Compound & Symmetry & Theory & Volume [Å³ per atom] \\
\hline
CaCuCmO$_3$Cl & P4/nmm & DFT-r2SCAN & 14.7 \\
CaMgNbO$_4$F & C2/c & DFT-r2SCAN & 13.3 \\
Cs5SbS4Br2 & Amm2 & r2SCAN+rVV10 & 41.8 \\
Sr$_2$MgRuO$_6$ & R$\bar{3}$ & DFT-r2SCAN & 12.1 \\
Nd2O2(CO3) & Cmcm & DFT-r2SCAN & 13.6 \\
K$_3$NaZn$_2$Ge$_2$ & Pm & DFT-r2SCAN & 29.2 \\
Y$_2$Co$_5$Zn$_5$ & Pmmm & DFT-r2SCAN & 15.0 \\
Ta5Rh & C2/m & DFT-r2SCAN & 17.2 \\
Cs2Mg2BiSb & P4mm & r2SCAN+rVV10 & 36.6 \\
Y6Cu2C & P21/c & DFT-r2SCAN & 24.7 \\
YCo$_3$P$_2$ & C2/m & DFT-r2SCAN & 12.9 \\
Sr$_3$PdCu$_3$ & C2/m & DFT-r2SCAN & 25.7 \\